Calculated properties

We ran GFN1-xTB (tight binding) on B<sub>2</sub>NP (P3m1) (+2% uniaxial strain along [0001]) and found that its energy relative to the unstrained cell is 6.411 meV/atom and its uniaxial stress, positive in tension is 11.29 GPa.
When CdSSeZn (P3m1) (-0.8% uniaxial strain along [0001]) is calculated with PBEsol, the energy relative to the unstrained cell is 0.509 meV/atom and the uniaxial stress, positive in tension is -0.743 GPa.
When Co2SiO4 (Fd-3m) (+0.8% biaxial strain in the (110) plane) is calculated with rigid-ion Morse (force field), the energy relative to the unstrained cell is 1.281 meV/atom and the mean in-plane stress, positive in tension is 2.625 GPa.
We ran Vashishta (force field) on coesite (O<sub>2</sub>Si) (C2/c) (-3% biaxial strain in the (001) plane) and found that its energy relative to the unstrained cell is 6.477 meV/atom and its mean in-plane stress, positive in tension is -3.035 GPa.
We ran r2SCAN+rVV10 on SnPtS4 (P-3m1) (+2% biaxial strain in the (0001) plane) and found that its energy relative to the unstrained cell is 9.634 meV/atom and its mean in-plane stress, positive in tension is 3.624 GPa.
When CGe<sub>2</sub>Si<sub>2</sub>Sn (P3m1) (-2% uniaxial strain along [0001]) is calculated with r²SCAN, the energy relative to the unstrained cell is 5.177 meV/atom and the uniaxial stress, positive in tension is -4.197 GPa.
We ran LDA on Ga<sub>2</sub>O<sub>4</sub>Pb (Cc) (-1.5% biaxial strain in the (001) plane) and found that its energy relative to the unstrained cell is 2.982 meV/atom and its mean in-plane stress, positive in tension is -2.243 GPa.
When InGa2Al2As5 (I-4m2) (+1% biaxial strain in the (001) plane) is calculated with GFN1-xTB (tight binding), the energy relative to the unstrained cell is 0.927 meV/atom and the mean in-plane stress, positive in tension is 0.623 GPa.